RPBE predicts that a single N adatom on Mo(110) (remark: not checked against measurements) has an adsorption energy relative to the free atom (negative = bound) of -6.488 eV. PBEsol gives a single Ir adatom on clean MgO(100) (remark: the same calculation in r2SCAN+rVV10 missed its lab check on metal adatoms) an adsorption energy relative to the free atom (negative = bound) of -2.415 eV. PBEsol gives an isolated Cu adatom on two pseudomorphic Ni layers grown on Cu(111) (remark: the same calculation in r2SCAN+rVV10 missed its lab check on metal adatoms; the added element's arrangement is assumed) an adsorption energy relative to the free atom (negative = bound) of -3.405 eV. HSE06+D3(BJ)//r2SCAN+rVV10 gives an isolated Mn atom on H–Si(111) with one H bonded to every outermost Si atom (remark: the same calculation in r2SCAN+rVV10 missed its lab check on metal adatoms; the adatom is metastable, as it's lower once it enters or rearranges the surface; D3's coefficients switch near this geometry) an adsorption energy relative to the free atom (negative = bound) of 0.041 eV. RPBE gives an isolated Mo adatom on Co(0001) covered with 0.25 ML of N (remark: the same calculation in r2SCAN+rVV10 missed its lab check on metal adatoms; the adatom is metastable, as it's lower once it enters or rearranges the surface; the added element's arrangement is assumed) an adsorption energy relative to the free atom (negative = bound) of -4.891 eV. PBEsol gives a single Ru adatom on Pd-substituted Ta(110) (Pd in 1/4 of the top layer) (remark: the same calculation in r2SCAN+rVV10 missed its lab check on metal adatoms; the added element's arrangement is assumed) an adsorption energy relative to the free atom (negative = bound) of -7.150 eV. RPBE gives a single W adatom on Ag(1 ML, pseudomorphic)/Ru(0001) (remark: the same calculation in r2SCAN+rVV10 missed its lab check on metal adatoms; the adatom is metastable, as it's lower once it enters or rearranges the surface; the added element's arrangement is assumed) an adsorption energy relative to the free atom (negative = bound) of -1.934 eV. r2SCAN+rVV10 predicts that a single Sb adatom on bare θ-TaN(0001), ending in Ta (remark: not checked against measurements; the program warned about an electronic state; the slab's magnetism may be an artefact) has an adsorption energy relative to the free atom (negative = bound) of -5.103 eV. PBEsol gives a single Ag atom adsorbed on W(110) (remark: the same calculation in r2SCAN+rVV10 missed its lab check on metal adatoms) an adsorption energy relative to the free atom (negative = bound) of -3.121 eV. RPBE predicts that a single H atom adsorbed on Ir(111) (remark: not checked against measurements) has an adsorption energy relative to the free atom (negative = bound) of -2.573 eV. r2SCAN+rVV10 predicts that an isolated Cu adatom on the clean (001) surface of tetragonal β-Mo$_2$N-type W$_2$N (remark: this method missed its lab check on metal adatoms; the program warned about an electronic state; the slab's magnetism may be an artefact; the surface is metastable, as it has a lower form) has an adsorption energy relative to the free atom (negative = bound) of -3.898 eV. RPBE gives an adsorbed Ir monomer on compressively strained Ti(0001) (1.5%, biaxial) (remark: the same calculation in r2SCAN+rVV10 missed its lab check on metal adatoms) an adsorption energy relative to the free atom (negative = bound) of -7.674 eV. PBEsol gives a single Cu adatom on bare β-Si3N4(0001) (remark: the same calculation in r2SCAN+rVV10 missed its lab check on metal adatoms; the surface is metastable, as it has a lower form) an adsorption energy relative to the free atom (negative = bound) of -3.603 eV. PBEsol predicts that a single Cu adatom on diamond(111), with one H on each top C atom (remark: the same calculation in r2SCAN+rVV10 missed its lab check on metal adatoms; a lower site between the capping atoms may have been missed) has an adsorption energy relative to the free atom (negative = bound) of -0.424 eV. r2SCAN+rVV10 gives a single H atom adsorbed on monolayer WSe$_2$ (remark: not checked against measurements) an adsorption energy relative to the free atom (negative = bound) of -0.928 eV. RPBE gives a single Mg adatom on bare TiN(111), ending in Ti (remark: the same calculation in r2SCAN+rVV10 missed its lab check on metal adatoms; the program warned about an electronic state; the slab's magnetism may be an artefact) an adsorption energy relative to the free atom (negative = bound) of -1.641 eV. RPBE gives a single Ru atom adsorbed on Zn(0001) (remark: the same calculation in r2SCAN+rVV10 missed its lab check on metal adatoms; the adatom is partly embedded, or the surface buckles under it) an adsorption energy relative to the free atom (negative = bound) of -3.750 eV. RPBE predicts that a single Ru atom adsorbed on Pd(111) (remark: the same calculation in r2SCAN+rVV10 missed its lab check on metal adatoms; the slab's magnetism may be an artefact) has an adsorption energy relative to the free atom (negative = bound) of -3.524 eV. rev-vdW-DF2 gives a single Bi atom adsorbed on monolayer MoS$_2$ (remark: the same calculation in r2SCAN+rVV10 missed its lab check on metal adatoms) an adsorption energy relative to the free atom (negative = bound) of -0.416 eV. r2SCAN+rVV10 gives a single Mg atom adsorbed on Ni(111) (remark: this method missed its lab check on metal adatoms) an adsorption energy relative to the free atom (negative = bound) of -2.439 eV. PBEsol gives Al adatom on Al(111), 1.5% biaxial tension (remark: the same calculation in r2SCAN+rVV10 missed its lab check on metal adatoms) an adsorption energy relative to the free atom (negative = bound) of -3.027 eV. PBEsol gives a single Ir adatom on a pseudomorphic Ir monolayer on Rh(111) (remark: the same calculation in r2SCAN+rVV10 missed its lab check on metal adatoms; the added element's arrangement is assumed) an adsorption energy relative to the free atom (negative = bound) of -6.114 eV.